Computed values

The Li_Al-H_i complex in wurtzite AlN (charge -1, atom: N with 1 H at 1.02 Å and 3 Al at 1.89 Å, 1.0 Å from the defect) was studied in PBEsol ΔSCF on r2SCAN geometries (remark: such values missed their lab check), where its N 1s binding energy shift with respect to the pristine bulk equals 0.52 eV.